With HSE06//r2SCAN+rVV10, we obtain for the reaction O(surface) + 2 HF(g) → 2 F(surface) + H2O(g) on rearranged form of fluorinated α-Al2O3(1-102), with terminal F and bridging F, after replacing 3.3 O per nm² by 2 F each (1.22 nm^2 surface supercell) (remark: not checked against measurements; a rebuilt layer, which a real surface needn't reach) a mean reaction energy (from zero up to this coverage) of -1.50 eV and a mean reaction energy (from 2.5 per nm² up to this coverage) of -1.31 eV.